Relaxed structures from a DFT study of these cases:
- an O vacancy with added 2 H near the interface of HfO2 on GaN(0001)
- an O vacancy near the interface of HfO2 on GaN(0001)

They can include metastable forms and reference structures, such as a clean host or a free molecule. Learned potentials proposed many of the starting structures, and made any amorphous part.

A periodic cell (Ga75H6Hf36N75O72), relaxed in r2SCAN:
264
Lattice="11.4785 0 0 -0.4415 11.47 0 0.3635 -0.1144 23.3649" pbc="T T T"
N 6.733 0.413 0.074
N 8.957 2.592 0.062
N 5.793 3.371 0.07
N 2.577 3.972 0.099
N 10.99 4.719 0.129
N 4.908 6.371 0.101
N 1.848 7.021 0.134
N 10.266 7.869 0.089
N 1.013 10.245 0.102
N 0.587 1.581 0.157
N 7.015 8.63 0.201
N 4.181 9.339 0.204
N 8.025 5.631 0.26
N 9.342 10.919 0.317
N 3.683 0.97 0.358
Ga 4.385 4.559 0.719
Ga 0.569 8.424 0.706
Ga 8.83 9.072 0.723
Ga 8.496 0.837 0.783
Ga 10.743 2.902 0.802
Ga 7.56 3.781 0.778
Ga 1.272 5.255 0.796
Ga 9.849 6.102 0.822
Ga 5.853 10.072 0.845
Ga 2.813 10.586 0.765
Ga 5.408 1.619 0.869
Ga 2.259 2.194 0.888
Ga 6.644 6.851 0.94
Ga 3.573 7.598 0.885
Ga -0.324 11.379 0.975
N 8.477 0.751 2.746
N 7.585 3.804 2.748
N 4.455 4.562 2.716
N 0.524 8.38 2.703
N 8.892 9.123 2.72
N 5.391 1.53 2.8
N 2.278 2.246 2.821
N 10.687 2.991 2.771
N 1.367 5.306 2.754
N 9.787 6.089 2.773
N 6.674 6.843 2.843
N 3.589 7.608 2.812
N 5.835 9.966 2.797
N 2.741 10.655 2.755
N -0.365 11.403 2.872
Ga 6.722 0.263 3.435
Ga 3.62 0.968 3.407
Ga 8.913 2.524 3.407
Ga 5.808 3.323 3.402
Ga 2.705 4.047 3.403
Ga 11.094 4.788 3.411
Ga 8.03 5.575 3.432
Ga 4.898 6.321 3.431
Ga 1.807 7.09 3.401
Ga 10.234 7.881 3.383
Ga 7.14 8.653 3.413
Ga 4.066 9.405 3.409
Ga 0.991 10.127 3.424
Ga 9.317 10.902 3.411
Ga 0.512 1.737 3.458
N 6.709 0.227 5.38
N 3.61 0.974 5.357
N 0.502 1.743 5.394
N 8.908 2.512 5.364
N 5.816 3.295 5.36
N 2.711 4.049 5.359
N 11.098 4.799 5.369
N 8.018 5.575 5.383
N 4.916 6.338 5.377
N 1.821 7.089 5.364
N 10.222 7.867 5.351
N 7.135 8.63 5.368
N 4.054 9.387 5.367
N 0.961 10.139 5.377
N 9.324 10.912 5.365
Ga 8.47 0.735 6.027
Ga 5.375 1.497 5.984
Ga 2.278 2.254 5.983
Ga 10.663 3.026 6.04
Ga 7.592 3.784 6.014
Ga 4.478 4.556 5.998
Ga 1.378 5.309 6.024
Ga 9.789 6.084 6.019
Ga 6.685 6.852 6.015
Ga 3.584 7.609 6.009
Ga 0.5 8.357 6.017
Ga 8.896 9.13 6.019
Ga 5.816 9.905 6.006
Ga 2.729 10.66 5.998
Ga 11.098 11.418 5.994
N 5.378 1.478 7.932
N 2.275 2.252 7.922
N 4.489 4.554 7.941
N 2.72 10.659 7.949
N 11.09 11.421 7.942
N 8.469 0.725 7.984
N 10.674 3.026 7.994
N 7.609 3.771 7.967
N 1.376 5.3 7.99
N 9.78 6.076 7.977
N 6.674 6.857 7.979
N 3.576 7.607 7.975
N 0.489 8.347 7.974
N 8.887 9.127 7.977
N 5.806 9.897 7.959
Ga 3.595 0.992 8.55
Ga 5.823 3.269 8.529
Ga 0.941 10.147 8.542
Ga 6.7 0.202 8.589
Ga 0.52 1.739 8.605
Ga 2.725 4.019 8.568
Ga 8.009 5.575 8.59
Ga 4.903 6.334 8.604
Ga 1.813 7.081 8.627
Ga 10.195 7.852 8.645
Ga 7.125 8.644 8.643
Ga 4.046 9.392 8.602
Ga 9.338 10.904 8.615
Ga 8.94 2.494 8.674
Ga 11.085 4.8 8.692
N 3.611 1.001 10.485
N 0.572 1.698 10.543
N 5.83 3.253 10.458
N 2.77 4.006 10.506
N 7.975 5.576 10.539
N 0.936 10.137 10.485
N 6.699 0.186 10.556
N 8.956 2.478 10.649
N 4.878 6.338 10.582
N 1.796 7.073 10.619
N 10.174 7.864 10.607
N 7.105 8.669 10.608
N 4.031 9.402 10.564
N 9.34 10.901 10.582
N 11.083 4.833 10.673
Ga 5.378 1.476 11.035
Ga 11.56 -0.051 11.078
Ga 7.59 3.76 11.059
Ga 4.526 4.51 11.123
Ga 6.672 6.874 11.141
Ga 0.461 8.398 11.124
Ga 2.691 10.696 11.066
Ga 8.455 0.686 11.183
Ga 2.306 2.272 11.229
Ga 1.435 5.208 11.173
Ga 3.557 7.635 11.195
Ga 9.709 6.086 11.293
Ga 8.874 9.136 11.337
Ga 5.766 9.928 11.299
Ga 10.862 3.02 11.585
O 2.429 11.037 12.85
O 5.347 1.553 12.942
O 7.511 3.684 12.932
H 8.902 9.274 12.893
H 5.317 2.546 13.038
O 4.877 4.151 12.971
O 2.184 5.286 12.95
O 6.43 6.919 12.987
O 0.621 8.596 13.009
O 11.573 -0.054 13.086
O 8.29 0.547 13.14
O 2.689 2.405 13.119
O 9.237 6.245 13.074
O 3.396 7.912 13.087
O 5.581 10.011 13.173
H 10.231 11.133 13.322
Hf 0.581 2.103 13.931
Hf 8.817 2.424 13.886
Hf 1.573 7.02 13.876
Hf 6.495 5.13 14.09
Hf 3.783 0.835 14.203
Hf 5.15 8.046 14.174
Hf 3.361 4.318 14.342
Hf 1.252 10.126 14.361
O 4.724 6.041 14.58
O 11.471 5.974 14.67
Hf 6.893 11.064 14.721
O 6.866 8.975 14.948
O 1.799 0.771 14.955
O 9.031 4.097 15.001
Hf 9.468 6.172 14.996
O 1.448 3.441 15.166
O 3.05 10.483 15.212
O 10.423 1.843 15.348
O 2.441 5.907 15.44
O 5.537 0.432 15.5
O 3.952 2.515 15.523
O 1.51 8.266 15.479
O 7.765 1.691 15.578
O 7.474 6.311 15.591
O 6.032 4.09 15.754
O 11.329 10.13 15.778
O 8.612 10.699 15.854
O 4.322 8.418 16.098
O 9.725 7.926 16.232
Hf 0.709 4.961 16.345
Hf 7.878 8.823 16.638
Hf 10.775 0.198 16.654
Hf 6.02 2.236 16.698
Hf 9.376 3.114 16.861
O 10.003 5.245 16.861
Hf 4.223 10.433 16.859
Hf 3.012 7.159 16.978
Hf 2.536 2.261 17.135
O 6.288 10.23 17.052
Hf 0.011 8.588 17.204
O 4.687 5.88 17.291
O 2.448 4.371 17.379
Hf 6.707 5.472 17.422
O 0.884 1.177 17.53
O 0.727 6.604 17.529
O 7.555 3.474 17.574
O 11.416 3.549 17.557
O 3.567 0.531 17.734
O 6.908 7.53 17.903
O 2.07 8.921 17.86
O 9.825 1.418 18.037
O 4.44 2.851 18.153
O 10.669 10.215 18.185
O 6.128 0.917 18.329
O 8.224 9.588 18.647
Hf 3.864 4.782 18.803
O 8.428 5.828 18.807
O 4.48 9.814 18.815
Hf 10.395 5.648 18.852
O 3.1 6.753 19.042
O 10.444 7.683 19.11
Hf 6.42 10.584 19.137
Hf 11.515 2.26 19.185
O 2.106 2.712 19.305
O 5.894 4.876 19.256
Hf 4.358 1.159 19.645
O 10.093 3.746 19.617
Hf 7.931 7.614 19.715
Hf 2.89 8.929 19.705
Hf 9.678 10.492 19.938
O 11.439 0.569 20.31
O 8.39 0.181 20.415
O 6.465 8.946 20.439
O 2.407 10.721 20.374
O 5.753 0.062 20.726
O 5.583 2.512 20.699
O 1.387 5.132 20.726
O 1.378 7.902 20.833
O 3.922 4.714 20.95
O 9.064 8.767 20.997
O 10.078 5.92 21.057
O 4.028 7.917 21.113
Hf 6.17 4.426 21.174
O 6.919 6.476 21.173
O 11.2 9.873 21.23
O 2.984 1.511 21.314
O 11.672 2.863 21.275
O 7.953 3.438 21.261
Hf 10.865 7.846 21.301
Hf 2.136 3.356 21.433
Hf 2.655 6.45 21.44
Hf 7.127 1.347 21.5
Hf 1.477 -0.056 21.616
Hf 10.001 3.943 21.663
Hf 5.805 8.036 22.06
H 8.284 5.759 22.635
H 4.007 0.959 22.705
H 9.802 10.807 22.67

A periodic cell (Ga75H6Hf36N75O72, charge +4), relaxed in HSE06:
264
Lattice="11.4785 0 0 -0.4415 11.47 0 0.3635 -0.1144 23.3649" pbc="T T T"
N 6.735 0.479 0.099
N 5.782 3.491 0.104
N 2.571 4.107 0.106
N 10.278 7.914 0.07
N 1.004 10.324 0.076
N 0.637 1.808 0.191
N 8.967 2.676 0.164
N 11.001 4.782 0.162
N 4.863 6.478 0.198
N 7.005 8.692 0.201
N 4.15 9.408 0.183
N 8.018 5.695 0.29
N 1.831 7.085 0.263
N 9.364 11.025 0.273
N 3.679 1.081 0.377
Ga 0.548 8.498 0.73
Ga 8.841 9.151 0.659
Ga 8.498 0.916 0.822
Ga 7.55 3.863 0.832
Ga 4.381 4.662 0.766
Ga 9.842 6.16 0.831
Ga 5.838 10.129 0.833
Ga 2.812 10.687 0.762
Ga 0.142 0.079 0.9
Ga 5.412 1.72 0.865
Ga 10.737 3.02 0.9
Ga 1.242 5.32 0.901
Ga 2.297 2.318 0.972
Ga 6.653 6.929 0.974
Ga 3.546 7.711 0.964
N 0.502 8.488 2.716
N 8.883 9.228 2.682
N 2.725 10.756 2.748
N 0.073 0.053 2.82
N 8.466 0.843 2.771
N 5.38 1.627 2.8
N 7.567 3.895 2.79
N 4.434 4.659 2.753
N 1.344 5.393 2.834
N 9.774 6.18 2.789
N 5.812 10.057 2.786
N 2.277 2.351 2.883
N 10.67 3.091 2.85
N 6.663 6.94 2.869
N 3.569 7.717 2.869
Ga 6.703 0.351 3.42
Ga 3.618 1.057 3.415
Ga 8.889 2.614 3.432
Ga 5.786 3.415 3.41
Ga 2.696 4.149 3.449
Ga 8.014 5.673 3.437
Ga 4.884 6.424 3.439
Ga 1.781 7.199 3.411
Ga 10.209 7.986 3.362
Ga 7.133 8.761 3.387
Ga 4.05 9.514 3.416
Ga 0.969 10.241 3.402
Ga 9.324 10.995 3.378
Ga 0.502 1.829 3.478
Ga 11.066 4.888 3.455
N 10.195 7.978 5.34
N 9.315 11.015 5.35
N 6.683 0.328 5.37
N 3.591 1.068 5.371
N 0.479 1.839 5.432
N 8.877 2.613 5.406
N 5.786 3.391 5.368
N 2.688 4.142 5.4
N 11.066 4.898 5.421
N 7.992 5.681 5.391
N 4.89 6.44 5.384
N 1.79 7.196 5.372
N 7.115 8.747 5.352
N 4.027 9.498 5.371
N 0.936 10.25 5.368
Ga 11.516 0.036 5.988
Ga 8.442 0.813 5.992
Ga 5.356 1.594 5.971
Ga 2.265 2.34 5.979
Ga 10.635 3.117 6.029
Ga 7.548 3.898 5.989
Ga 4.46 4.66 5.983
Ga 1.362 5.42 5.997
Ga 9.754 6.209 5.986
Ga 6.656 6.972 5.975
Ga 3.559 7.718 5.979
Ga 0.473 8.47 5.988
Ga 8.872 9.242 5.992
Ga 5.789 10.012 5.982
Ga 2.701 10.757 5.993
N 5.349 1.587 7.929
N 2.251 2.328 7.946
N 4.45 4.658 7.929
N 6.637 6.983 7.943
N 3.541 7.713 7.947
N 5.769 10.012 7.941
N 11.502 0.042 7.966
N 8.426 0.811 7.967
N 7.543 3.906 7.968
N 1.354 5.407 7.976
N 9.742 6.212 7.959
N 0.462 8.457 7.955
N 8.861 9.251 7.965
N 2.685 10.752 7.957
N 10.628 3.117 8.074
Ga 3.595 1.062 8.532
Ga 0.511 1.796 8.543
Ga 8.81 2.585 8.543
Ga 5.756 3.375 8.514
Ga 2.698 4.117 8.51
Ga 11.058 4.961 8.546
Ga 7.964 5.725 8.528
Ga 4.869 6.447 8.54
Ga 0.916 10.234 8.55
Ga 6.653 0.305 8.572
Ga 1.791 7.199 8.577
Ga 10.176 7.993 8.601
Ga 7.089 8.765 8.589
Ga 4.021 9.482 8.572
Ga 9.302 11.016 8.617
N 6.65 0.323 10.54
N 3.601 1.058 10.498
N 5.758 3.377 10.465
N 2.712 4.07 10.457
N 7.943 5.766 10.493
N 4.835 6.437 10.501
N 4.012 9.472 10.543
N 0.903 10.222 10.5
N 0.488 1.818 10.623
N 8.81 2.599 10.611
N 11.025 4.935 10.625
N 1.755 7.147 10.572
N 10.165 7.991 10.578
N 7.069 8.805 10.553
N 9.301 11.038 10.601
Ga 10.607 3.109 10.727
Ga 7.495 3.985 10.967
Ga 5.348 1.608 11.093
Ga 2.304 2.314 11.084
Ga 4.449 4.649 11.071
Ga 1.403 5.309 11.054
Ga 6.578 7.038 11.091
Ga 2.668 10.741 11.052
Ga 11.522 -0.021 11.205
Ga 8.388 0.772 11.214
Ga 9.672 6.238 11.163
Ga 3.524 7.706 11.152
Ga 0.456 8.473 11.152
Ga 5.736 10.051 11.239
Ga 8.825 9.261 11.258
O 7.335 4.206 12.816
H 8.804 9.22 12.847
O 1.761 5.012 12.887
O 6.215 7.168 12.917
O 2.555 10.891 12.876
O 5.444 1.687 13.017
O 2.453 2.233 13.016
O 4.517 4.551 12.964
O 3.295 7.809 13.026
O -0.186 11.396 13.045
O 8.137 0.774 13.127
O 9.351 6.565 13.086
H 9.147 7.521 13.076
O 0.61 8.431 13.062
O 5.581 10.22 13.134
Hf 7.196 2.524 13.855
Hf 1.534 6.785 13.86
Hf 6.121 5.489 14.03
Hf 4.038 0.613 14.142
Hf 0.75 1.475 14.141
H 9.886 3.37 14.173
Hf 3.073 3.853 14.163
Hf 4.917 8.497 14.2
Hf 1.442 9.824 14.412
O 9.158 3.729 14.681
Hf 7.092 11.023 14.724
O 11.417 5.782 14.844
O 4.738 6.566 14.889
O 6.818 8.973 14.94
O 3.446 10.163 15.026
O 2.048 0.427 15.1
O 6.106 3.58 15.114
O 1.386 3.118 15.247
Hf 9.429 6.038 15.185
O 10.61 1.522 15.322
O 2.531 5.511 15.278
O 1.868 7.982 15.422
O 5.64 0.385 15.489
O 3.876 2.325 15.505
O 7.417 6.044 15.482
O 7.779 1.544 15.617
O 0.023 9.843 15.83
O 8.701 10.514 15.821
O 9.613 7.736 16.206
O 4.532 8.479 16.327
Hf 0.868 4.743 16.424
Hf 3.605 6.79 16.612
Hf 9.254 2.745 16.693
Hf 7.816 8.732 16.68
Hf 10.387 11.375 16.671
Hf 5.834 2.132 16.795
O 9.246 4.97 16.941
Hf 4.373 10.43 16.965
O 4.988 5.34 17.128
O 6.418 10.193 17.117
Hf 2.505 2.074 17.269
Hf -0.019 8.343 17.395
O 0.811 1.066 17.514
O 7.397 3.226 17.456
O 11.155 3.527 17.466
O 2.48 4.234 17.473
Hf 7.049 5.3 17.584
O 0.298 6.269 17.568
O 3.508 0.367 17.764
O 9.758 1.22 17.924
O 7.025 7.349 17.911
O 1.785 8.738 18.012
O 4.383 2.679 18.24
O 10.614 10.036 18.202
O 5.985 0.683 18.262
O 3.393 6.661 18.648
O 8.233 9.43 18.702
Hf 10.271 5.399 18.826
O 4.502 9.651 18.813
Hf 3.995 4.691 18.87
O 8.336 5.648 19.15
O 10.302 7.518 19.128
Hf 11.388 2.096 19.173
Hf 6.454 10.435 19.217
O 1.892 2.533 19.302
O 6.003 4.687 19.262
O 9.993 3.556 19.627
Hf 2.915 8.598 19.62
Hf 4.357 0.931 19.754
Hf 7.956 7.528 19.832
Hf 9.69 10.306 19.982
O 11.407 0.416 20.327
O 8.402 0.04 20.408
O 2.582 10.486 20.366
O 6.462 8.808 20.453
O 5.799 -0.099 20.746
O 5.571 2.338 20.764
O 1.637 4.892 20.809
O 1.488 7.545 20.826
O 4.159 4.719 20.971
O 10.222 5.742 21.013
O 11.38 9.619 20.995
O 4.048 7.636 21.089
O 9.123 8.64 21.095
Hf 6.199 4.33 21.227
O 2.923 1.357 21.264
O 11.506 2.716 21.277
O 7.956 3.233 21.291
O 6.9 6.389 21.296
Hf 10.961 7.646 21.292
Hf 7.157 1.239 21.496
Hf 1.132 11.141 21.472
Hf 1.925 3.111 21.605
Hf 9.93 3.828 21.701
Hf 2.782 6.208 21.726
Hf 5.75 7.99 22.124
H 9.755 11.02 22.629
H 3.966 1.07 22.73
H 8.236 5.813 22.669

A periodic cell (Ga75H6Hf36N75O72, charge +3, net moment 1 μB), relaxed in HSE06:
264
Lattice="11.4785 0 0 -0.4415 11.47 0 0.3635 -0.1144 23.3649" pbc="T T T"
N 6.726 0.469 0.093
N 5.771 3.476 0.107
N 2.567 4.093 0.094
N 10.272 7.912 0.073
N 1.001 10.313 0.077
N 0.624 1.777 0.18
N 8.952 2.663 0.153
N 10.988 4.773 0.168
N 4.854 6.465 0.184
N 6.997 8.684 0.204
N 4.143 9.398 0.187
N 8.012 5.686 0.28
N 1.824 7.081 0.261
N 9.354 11.011 0.279
N 3.674 1.065 0.376
Ga 0.542 8.49 0.736
Ga 8.832 9.14 0.667
Ga 8.489 0.903 0.819
Ga 7.539 3.851 0.828
Ga 4.37 4.648 0.767
Ga 9.835 6.156 0.831
Ga 5.833 10.12 0.838
Ga 2.805 10.675 0.768
Ga 0.133 0.058 0.905
Ga 5.404 1.706 0.869
Ga 10.729 2.999 0.884
Ga 1.237 5.306 0.888
Ga 2.284 2.305 0.951
Ga 6.641 6.918 0.967
Ga 3.543 7.696 0.966
N 0.5 8.468 2.72
N 8.88 9.208 2.688
N 0.069 0.03 2.821
N 8.462 0.822 2.765
N 5.378 1.608 2.803
N 10.667 3.07 2.834
N 7.564 3.879 2.784
N 4.431 4.641 2.753
N 1.344 5.375 2.821
N 9.77 6.164 2.785
N 5.811 10.04 2.789
N 2.722 10.738 2.751
N 2.274 2.334 2.866
N 6.66 6.92 2.864
N 3.568 7.697 2.869
Ga 6.703 0.334 3.427
Ga 3.613 1.044 3.415
Ga 8.889 2.595 3.427
Ga 5.786 3.397 3.413
Ga 2.691 4.128 3.448
Ga 11.065 4.867 3.446
Ga 8.014 5.653 3.441
Ga 4.883 6.403 3.444
Ga 1.779 7.176 3.416
Ga 10.206 7.965 3.371
Ga 7.131 8.74 3.392
Ga 4.048 9.496 3.42
Ga 0.965 10.223 3.408
Ga 9.321 10.977 3.385
Ga 0.501 1.81 3.47
N 10.197 7.948 5.346
N 6.688 0.304 5.375
N 3.591 1.048 5.37
N 0.483 1.813 5.412
N 8.88 2.586 5.389
N 5.792 3.368 5.37
N 2.688 4.119 5.398
N 11.071 4.874 5.402
N 7.999 5.651 5.394
N 4.895 6.414 5.387
N 1.793 7.169 5.375
N 7.119 8.718 5.356
N 4.031 9.473 5.371
N 0.936 10.227 5.369
N 9.317 10.992 5.353
Ga 11.519 0.021 5.998
Ga 8.45 0.797 6.005
Ga 5.357 1.571 5.975
Ga 2.257 2.318 5.986
Ga 10.64 3.091 6.027
Ga 7.561 3.863 6.002
Ga 4.461 4.631 5.988
Ga 1.356 5.39 6.011
Ga 9.765 6.171 6
Ga 6.666 6.94 5.983
Ga 3.562 7.693 5.983
Ga 0.476 8.447 5.994
Ga 8.878 9.217 5.998
Ga 5.794 9.987 5.986
Ga 2.702 10.734 5.991
N 5.352 1.557 7.931
N 2.243 2.305 7.945
N 4.459 4.623 7.932
N 3.55 7.685 7.949
N 5.779 9.982 7.943
N 2.69 10.724 7.947
N 11.508 0.025 7.968
N 8.442 0.789 7.976
N 10.64 3.086 8.009
N 7.567 3.857 7.975
N 1.349 5.374 7.986
N 9.762 6.161 7.972
N 6.654 6.941 7.951
N 0.47 8.434 7.956
N 8.872 9.217 7.967
Ga 3.585 1.038 8.522
Ga 5.778 3.344 8.518
Ga 2.7 4.088 8.519
Ga 7.983 5.671 8.536
Ga 4.878 6.413 8.538
Ga 6.67 0.282 8.57
Ga 0.487 1.796 8.589
Ga 8.876 2.559 8.6
Ga 11.057 4.875 8.606
Ga 1.793 7.167 8.576
Ga 10.187 7.948 8.599
Ga 7.101 8.731 8.585
Ga 4.025 9.46 8.57
Ga 0.919 10.218 8.552
Ga 9.314 10.987 8.624
N 6.66 0.292 10.539
N 3.593 1.026 10.478
N 5.777 3.341 10.47
N 2.72 4.05 10.468
N 7.968 5.693 10.507
N 4.853 6.404 10.498
N 7.082 8.756 10.549
N 4.02 9.455 10.54
N 0.915 10.2 10.5
N 0.503 1.779 10.601
N 8.861 2.551 10.617
N 11.038 4.868 10.646
N 1.77 7.131 10.566
N 10.179 7.945 10.573
N 9.311 10.994 10.611
Ga 7.535 3.901 10.985
Ga 5.329 1.565 11.056
Ga 2.301 2.284 11.08
Ga 4.462 4.613 11.072
Ga 1.4 5.295 11.058
Ga 6.614 6.973 11.051
Ga 3.541 7.681 11.134
Ga 0.466 8.453 11.136
Ga 2.675 10.72 11.071
Ga 11.537 -0.039 11.211
Ga 8.405 0.743 11.22
Ga 10.64 3.048 11.213
Ga 9.707 6.183 11.162
Ga 5.754 10.018 11.22
Ga 8.843 9.217 11.256
H 8.833 9.143 12.838
O 7.39 4.013 12.86
O 1.794 5.101 12.891
O 6.34 7.031 12.903
O 2.563 10.902 12.896
O 5.325 1.613 12.972
O 2.449 2.254 13.015
O 4.541 4.505 12.961
O 3.404 7.787 13.012
O 0.642 8.484 13.039
O 8.093 0.691 13.146
O 9.352 6.527 13.084
H 9.105 7.475 13.051
O 5.655 10.101 13.122
O -0.188 11.38 13.068
Hf 7.018 2.335 13.83
Hf 1.585 6.898 13.87
Hf 0.525 1.658 14.011
H 9.789 3.574 13.964
Hf 3.004 3.929 14.136
Hf 6.186 5.34 14.054
Hf 5.162 8.337 14.052
Hf 3.839 0.734 14.202
Hf 1.326 9.971 14.405
O 9.37 3.902 14.769
Hf 7.095 10.975 14.81
O 11.468 5.96 14.887
O 4.823 6.476 14.873
O 6.999 8.9 14.907
O 1.788 0.595 15.058
O 1.251 3.267 15.121
O 6.049 3.523 15.114
Hf 9.465 6.053 15.177
O 10.539 1.555 15.345
O 2.555 5.582 15.314
O 3.148 10.467 15.252
O 5.607 0.49 15.415
O 1.928 8.076 15.409
O 3.759 2.405 15.542
O 7.441 5.988 15.491
O 7.785 1.575 15.611
O -0.029 9.83 15.862
O 8.744 10.557 15.858
O 4.571 8.601 16.075
O 9.624 7.751 16.258
Hf 0.872 4.815 16.423
Hf 3.671 6.905 16.522
Hf 10.891 -0.03 16.661
Hf 9.281 2.794 16.653
Hf 7.889 8.765 16.703
Hf 5.841 2.184 16.811
Hf 4.349 10.511 16.906
O 9.256 5.023 16.988
O 6.432 10.264 16.986
O 5.022 5.404 17.128
Hf 2.5 2.122 17.309
O 7.403 3.269 17.438
Hf -0.042 8.377 17.427
O 11.179 3.581 17.491
O 2.471 4.242 17.473
O 0.82 1.113 17.577
Hf 7.085 5.343 17.597
O 0.301 6.311 17.62
O 3.506 0.428 17.821
O 9.776 1.279 17.924
O 7.028 7.401 17.912
O 1.753 8.825 18.03
O 5.983 0.701 18.236
O 10.591 10.087 18.216
O 4.39 2.732 18.256
O 3.39 6.742 18.552
O 8.209 9.487 18.71
O 4.519 9.635 18.719
Hf 4.008 4.771 18.812
Hf 10.273 5.433 18.839
Hf 11.363 2.144 19.19
O 8.333 5.7 19.18
O 10.276 7.564 19.151
Hf 6.433 10.471 19.176
O 6.011 4.718 19.265
O 1.881 2.596 19.356
O 9.974 3.6 19.648
Hf 2.917 8.64 19.591
Hf 4.345 0.981 19.766
Hf 7.949 7.578 19.844
Hf 9.684 10.363 19.988
O 11.408 0.459 20.349
O 8.387 0.089 20.395
O 2.602 10.513 20.376
O 6.446 8.861 20.457
O 5.796 -0.071 20.715
O 5.567 2.37 20.769
O 1.579 4.955 20.835
O 1.486 7.595 20.813
O 4.119 4.75 20.927
O 10.212 5.784 21.038
O 11.372 9.661 21.002
O 4.05 7.65 21.054
O 9.114 8.694 21.106
Hf 6.173 4.36 21.22
O 2.931 1.378 21.272
O 11.494 2.757 21.293
O 7.935 3.274 21.299
O 6.886 6.426 21.293
Hf 10.953 7.687 21.29
Hf 7.152 1.269 21.499
Hf 1.138 11.167 21.483
Hf 1.921 3.152 21.558
Hf 9.916 3.867 21.716
Hf 2.764 6.249 21.711
Hf 5.738 8.008 22.114
H 9.754 10.991 22.634
H 3.966 1.055 22.728
H 8.228 5.814 22.662
